[PBEsol] GaRuSc [Imma]: bulk modulus B0 = 151 GPa
[HSE06] Al6Rh4TiTa [I4/mmm]: formation energy per atom = -1.03 eV/atom
[HSE06] ScYN2 [Pmmn], on the lattice of ScInN2: computed bandgap = 0.79 eV
[HSE06] CaSnTe2 [C2/m]: unit cell dimension a = 6.380 Å, b-axis length = 6.370 Å, lattice constant c = 6.381 Å, ρ = 5.302 g/cm^3, average distance from each atom to its closest neighbor = 3.185 Å, avg. distance from Sn to its 6 NNs = 3.188 Å
[PBEsol] La3YO [Pm-3m], at 1 GPa: volume per atom = 26.0 Å³ per atom
[r2SCAN] Ag4Al3 [Immm], +2% biaxial strain in the (001) plane: unit cell dimension a = 3.035 Å, b-axis length = 3.999 Å, lattice constant c = 19.34 Å, ρ = 7.253 g/cm^3, average distance from each atom to its closest neighbor = 2.726 Å, d_min(Ag–first shell) = 2.694 Å
[PET-OMAD-S (machine-learned potential)] CaMgPd2Ge2 [P-3m1]: G_VRH = 38.74 GPa, aggregate Young's modulus Y (VRH) = 100.2 GPa, elastic stiffness coefficient c11 = 175.7 GPa, elastic stiffness coefficient c12 = 75.55 GPa, elastic stiffness coefficient c13 = 37.71 GPa, elastic stiffness coefficient c33 = 108.3 GPa
[PBEsol] BiCu2LaO2Se2 [P4mm], under biaxial strain of +0.5% in the (100) plane: frequency of the lowest Γ-point optical mode (negative values denote imaginary frequencies) = 49.63 1/cm